1. chalcopyrite ZnGeAs$_{2}$: hybrid DFT (HSE06) calculated largest gap near E$_{F}$ 1.033 eV, calculated energy of the lowest unoccupied state relative to the highest occupied state 1.033 eV; vs experimental value: band gap 1.15 eV (chalcopyrite, at Γ)
2. t-HfO$_{2}$: M06-SX calculated band gap E$_{g}$ 6.87 eV; vs experimental value: HfO2 (monoclinic, P21/c): band gap 5.7 eV